Relaxed structures from a DFT study of the aqueous cleavage of the Si-N bond of Si(NHSiH3)2F-NHSiH3 (a cluster model of silicon nitride) by acid hydrolysis with H3O⁺; 3 further explicit waters

They can include metastable forms and fragments. Learned potentials proposed many of the starting structures.

An intermediate (1 F, 21 H, 3 N, 4 O and 4 Si atoms, charge +1, singlet), relaxed in B3LYP-D4 in a continuum of water:
33
pbc="F F F"
F 0.52 -1.29 -1.838
Si -0.062 -0.789 -0.313
N -0.654 -0.102 1.428
Si -0.078 -1.019 2.889
N -0.449 0.856 -1.091
Si -1.101 0.853 -2.799
N -1.278 -1.99 -0.324
Si -1.447 -3.301 -1.458
O 2.665 1.556 1.198
O 1.885 2.343 -1.304
O 0.229 2.607 2.056
O 1.453 -0.888 0.379
H -0.343 0.882 1.565
H -1.084 -0.786 3.948
H -0.009 -2.45 2.544
H 1.228 -0.459 3.273
H 0.455 1.414 -1.134
H -2.064 -0.253 -2.92
H -1.768 2.163 -2.949
H 0.047 0.73 -3.711
H -1.952 -2.021 0.438
H -1.782 -2.841 -2.827
H -2.562 -4.142 -0.955
H -0.223 -4.135 -1.539
H -0.084 3.34 1.501
H 2.31 2.115 -0.439
H 0.042 2.881 2.967
H 2.477 1.983 -1.983
H -1.069 1.429 -0.504
H -1.681 -0.039 1.44
H 1.889 1.989 1.616
H 2.35 0.644 1.029
H 2.14 -1.276 -0.184

The reactants' complex (1 F, 21 H, 3 N, 4 O and 4 Si atoms, charge +1, singlet), relaxed in B3LYP-D4 in a continuum of water:
33
pbc="F F F"
F 1.737 -1.323 -1.522
Si 0.632 -0.854 -0.449
N -0.59 -2.001 -0.384
Si -0.848 -3.521 -1.19
N 1.286 -0.398 1.031
Si 1.251 -1.178 2.592
N 0.01 0.665 -1.225
Si -0.931 0.521 -2.785
O -1.44 1.797 0.866
O 0.869 3.019 1.583
O -2.282 -0.734 1.683
O 2.155 2.476 -0.865
H -1.312 -1.743 0.312
H -0.876 -4.636 -0.212
H -2.144 -3.507 -1.913
H 0.257 -3.727 -2.151
H 1.775 0.502 1.029
H 0.604 -2.496 2.43
H 2.633 -1.352 3.102
H 0.497 -0.357 3.57
H -0.616 1.13 -0.507
H -0.299 -0.555 -3.571
H -2.312 0.189 -2.393
H -0.831 1.835 -3.447
H 0.806 1.344 -1.312
H -0.654 2.281 1.234
H -2.105 2.474 0.67
H 1.398 2.844 0.772
H 1.345 2.568 2.297
H -3.24 -0.797 1.559
H -2.061 0.201 1.472
H 3.04 2.079 -0.835
H 2.246 3.252 -1.441
